At the r2SCAN+rVV10 level, isolated Mn atom on a suspended pristine GaS monolayer (remark: not checked against measurements; assumes that the spin changes freely) shows an out-of-plane migration barrier through the layer, starting at the deepest site of 1.42 eV.

According to RPBE on r2SCAN+rVV10 geometries, Ti single atom + V_S(top) + V_S(bottom), nearest pair, in free-standing 1T-TiS2 monolayer (remark: not checked against measurements; the empty opening is metastable) has an out-of-plane migration barrier through the layer, starting at the deepest site of 0.91 eV.

At the r2SCAN+rVV10 level, isolated Y atom on a suspended pristine InSe monolayer (remark: not checked against measurements; a lower state that displaces an atom of the sheet isn't counted) shows an out-of-plane migration barrier through the layer, starting at the deepest site of 1.93 eV.

According to HSE06+rVV10 on r2SCAN+rVV10 geometries, lone Ta atom on a substrate-free pristine 1H-MoS2 single layer (remark: not checked against measurements; a lower state that displaces an atom of the sheet isn't counted) has an out-of-plane migration barrier through the layer, starting at the deepest site of 1.96 eV.